First-principles data

DFT (r2SCAN) predicts that orthorhombic CaSn$_{2}$O$_{10}$P$_{2}$ [Fddd, no. 70] has a per-atom electron population of the occupied Sn(5s) states of 0.7, a centre of gravity of the occupied Sn 5s states with respect to the top of the valence band of -7.53 eV, a per-atom electron population of the occupied Sn(5p) states of 0.9, a centre of gravity of the occupied Sn 5p states with respect to the top of the valence band of -4.88 eV, a per-atom electron population of the occupied P(3p) states of 1.0 and a centre of gravity of the occupied P 3p states with respect to the top of the valence band of -5.74 eV.

DFT (r2SCAN) predicts that triclinic Al$_{2}$CaSi$_{2}$O$_{8}$ [P$\bar{1}$, no. 2] has a mean Bader atomic volume of calcium of 13.1 Å3, a mean Bader atomic volume of aluminum of 3.5 Å3, a mean Bader atomic volume of silicon of 2.7 Å3 and a mean Bader atomic volume of oxygen of 18.1 Å3.

DFT (r2SCAN) predicts that monoclinic ReY$_{3}$O$_{8}$ [P2$_{1}$/c, no. 14] has a mean Bader atomic volume of yttrium of 12.1 Å3, a mean Bader atomic volume of rhenium of 8.4 Å3 and a mean Bader atomic volume of oxygen of 12.5 Å3.

r2SCAN+U gives α-MnO$_{2}$H an EFG V$_{zz}$ (Mn) of 2.20 ×10²¹ V/m², a (V$_{xx}$ − V$_{yy}$)/V$_{zz}$ at the Mn site of 0.18, a magnitude of the Mn quadrupole coupling constant of 17.6 MHz, a frequency of the uppermost Mn NQR line of 5.24 MHz, an EFG V$_{zz}$ (H) of 2.56 ×10²¹ V/m² and a (V$_{xx}$ − V$_{yy}$)/V$_{zz}$ at the H site of 0.02.

DFT (r2SCAN) predicts that Sc2PdCuIn4 [Amm2] has a Bader partial charge averaged over Sc sites of 1.51 e, a Bader partial charge averaged over Pd sites of -1.27 e, a Bader partial charge averaged over Cu sites of -0.78 e and a Bader partial charge averaged over In sites of -0.24 e.

r2SCAN+rVV10 gives C15H13MnN2O4 [P-1] an EFG V$_{zz}$ (Mn) of -5.69 ×10²¹ V/m², a (V$_{xx}$ − V$_{yy}$)/V$_{zz}$ at the Mn site of 0.69, a magnitude of the Mn quadrupole coupling constant of 45.4 MHz and a frequency of the uppermost Mn NQR line of 12.6 MHz.

DFT (r2SCAN) predicts that monoclinic In$_{3}$AuIr [P2, no. 3] has a volume per atom of 22 A^3/atom.

DFT (r2SCAN) gives the 121Sb Mössbauer spectrum of orthorhombic ordered Hf$_{1.5}$Ti$_{0.5}$Sb [Immm, no. 71] an antimony isomer shift referenced to InSb of 2.72 mm/s, a quadrupolar coupling constant at the Sb nucleus of -0.74 mm/s, an EFG V$_{zz}$ (Sb) of 1.70 ×10²¹ V/m² and a (V$_{xx}$ − V$_{yy}$)/V$_{zz}$ at the Sb site of 0.06.